First-principles data

HISS + one-dimensional multiphonon theory with HSE06 coupling run on anatase TiO2 (I41/amd), vacancy of Ti, net spin 1 μB at charge -1 and 0 μB at charge -2, in a metastable form at charge -2 (remark: one charge is never the lowest (negative U); such values missed their lab check badly, and real capture can be far faster) finished: direct multiphonon-emission cross section for conduction-band electron capture at room temperature, q = -1 = 2e-16 cm²
HISS + one-dimensional multiphonon theory with HSE06 coupling run on β-silicon nitride (P6₃/m, #176), defect pair of substitutional Ge on the Si site and substitutional Hf on the Si site, net magnetization 0 μB (q = 0), 1 μB (q = -1) (remark: one charge is never the lowest (negative U); the pair isn't bound at some charges; such values missed their lab check badly, and real capture can be far faster) finished: direct multiphonon-emission cross section for conduction-band electron capture at room temperature, q = 0 = 1.2e-14 cm²
DD-r²SCAN + one-dimensional multiphonon theory with HSE06 coupling run on Si (silicon), defect pair of a substitutional S atom and a substitutional Se atom, net magnetization 1 μB (q = +1), 0 μB (q = 0) (remark: depends on the cell's size; from an extrapolated curve; other routes probably dominate; such values missed their lab check badly, and real capture can be far faster) finished: direct multiphonon-emission cross section for conduction-band electron capture at room temperature, q = +1 = 2.1e-17 cm²
HSE06 + one-dimensional multiphonon theory run on zinc-blende silicon carbide, substitutional B on the C site, net magnetization 1 μB (q = 0), 0 μB (q = -1) (remark: the carrier changes its orbital on the way; other routes probably dominate; such values missed their lab check badly, and real capture can be far faster) finished: direct multiphonon-emission cross section for conduction-band electron capture at room temperature, q = 0 = 2.1e-21 cm², direct multiphonon-emission cross section for conduction-band electron capture at 150 K, q = 0 = 1.5e-21 cm², direct multiphonon-emission cross section for conduction-band electron capture at 450 K, q = 0 = 4.9e-21 cm², electron trapping coefficient at room temperature via direct multiphonon emission, trap charge state 0 prior to capture = 4.4e-14 cm³/s, thermal activation energy of σn near 300 K, electron capture at q = 0 = 0.04 eV